Task: estimate the WC result for Nb4TiC3 in P63/mmc (at 16 gigapascals).
Answer: near-Fermi-level density of states (DOS, window half-width ≈ 0.4 eV) 0.654 states/eV per atom

Q: What does DFT-LDA give for ZnCu2Al2Se6 in P1?
A: The near-Fermi-level density of states (DOS, window half-width ≈ 0.4 eV) is 0.466 states/eV per atom.

Task: estimate the r2SCAN+D4 result for arsenic dioxide (AsO2) in Pmna (at 6 gigapascals).
Answer: near-Fermi-level density of states (DOS, window half-width ≈ 0.4 eV) 0.016 states/eV per atom

Task: estimate the DFT (PBEsol) result for lithium ruthenate (Li2RuO3) in C2/m.
Answer: near-Fermi-level density of states (DOS, window half-width ≈ 0.4 eV) 0.490 states/eV per atom